Simulation summary

Formula, Case, Functional, Result
B4 zinc oxide, "nearest-neighbor S_O–Cu_Zn pair, spin-1/2 center with charge 0, near-Cs symmetry", r²SCAN on HSE06 geometries, summed spin population Σρ(Cu) 0.59 electrons; summed spin population Σρ(O) 0.23 electrons; summed spin population Σρ(S) 0.15 electrons; summed spin population Σρ(Zn) 0.03 electrons
rock-salt magnesium oxide, "point defect Cu_Mg, charge +1, spin 1, about Oh symmetry", DD-PBE0 on HSE06 geometries, summed spin population Σρ(Cu) 1.08 electrons; summed spin population Σρ(Mg) 0.00 electrons; summed spin population Σρ(O) 0.92 electrons